DFT (PBEsol) predicts that the band of the antisymmetric C-H stretch of CH2 bonded to two C (one mode per cell) at the reacting site before the step O-Ru(EtCp)* + N2H4 → O-Ru(NHNH2)* + EtCpH (earlier: Ru(EtCp)(dmpd) binds at O-H and loses dmpd as Hdmpd; dmpd = 2,4-dimethylpentadienyl) on OH-terminated α-cristobalite SiO2(101) with 4.9 single Si-OH groups per nm² (cell area 1.6 nm²) (remark: such values missed their lab check in r2SCAN+rVV10; another conformer than in r2SCAN+rVV10) has a harmonic vibrational frequency of 2963 cm-1.